DFT results

Crystal, Symmetry, System, Theory, Remark, Formation energy [eV per atom]
Ca3Sn2GeF18, R32, -, r²SCAN, -, -3.30
MgIn2SeSTe2, P1, P1 order with 50% unlike pairs, r2SCAN+SOC, doubtful: it includes the strain energy of another functional's geometry, -0.77
tetragonal TiCoPtAl, P4₂22, -, MACE-MPA-0 (machine-learned potential), -, -0.69
GdCoPb5, P4/mmm, -, HSE06, doubtful: it includes the strain energy of another functional's geometry, -0.06
rhombohedral BiInCl₆, R3̄, -, HSE06, -, -1.06
orthorhombic AuGe₄, Ccce, -, MS-PBEl, -, 0.09
Sc5SeTe4, R-3m, -, GGA-PBEsol, -, -1.26
Cd2LaInSi, I4mm, -, GGA-PBEsol, -, -0.33
monoclinic SrLi₂Se₂, C2/c, -, PET-OMat-S (machine-learned potential), -, -1.48
hexagonal CaAgAs, P6̄m2, -, GGA-PBEsol, -, -0.69
Cs2FeF6, P-3m1, spins ferromagnetic, GGA-PBEsol, -, -2.42
trigonal TiRuPt₂Si₅, P3m1, -, r²SCAN, -, -0.56